{"formula": "GaSiTi₄", "sg": "#97", "xc": "r2SCAN", "ΔEf [eV per atom]": -0.54}
{"formula": "AsCdPbSb", "sg": "#9", "xc": "HSE06", "remark": "doubtful: it includes the strain energy of another functional's geometry", "ΔEf [eV per atom]": -0.01}
{"formula": "TaW₄", "sg": "#139", "xc": "mBEEF", "ΔEf [eV per atom]": -0.09}
{"formula": "NbRuSi", "sg": "#187", "xc": "PBEsol", "ΔEf [eV per atom]": -0.59}
{"formula": "Ag₂O₇Sb₂", "sg": "#12", "xc": "PBEsol", "ΔEf [eV per atom]": -0.74}
{"formula": "Co₂HfSi₂", "sg": "#139", "xc": "SevenNet-0 (machine-learned potential)", "ΔEf [eV per atom]": -0.80}
{"formula": "YPd7", "sg": "Fm-3m", "xc": "SevenNet-l3i5 (machine-learned potential)", "ΔEf [eV per atom]": -0.43}
{"formula": "AuB₂Ir₂Sc", "sg": "#65", "xc": "r2SCAN", "ΔEf [eV per atom]": -0.36}
{"formula": "AgCu2Sn", "sg": "Ama2", "xc": "LDA", "remark": "doubtful: it includes the strain energy of another functional's geometry", "ΔEf [eV per atom]": 0.05}
{"formula": "InBiV2O8", "sg": "I-4m2", "xc": "mBEEF", "ΔEf [eV per atom]": -2.12}
{"formula": "VPtO4", "sg": "I41md", "xc": "PBEsol", "remark": "not the ground state", "ΔEf [eV per atom]": -1.51}
{"formula": "AuCuLa₂", "sg": "#38", "xc": "BEEF-vdW", "ΔEf [eV per atom]": -0.50}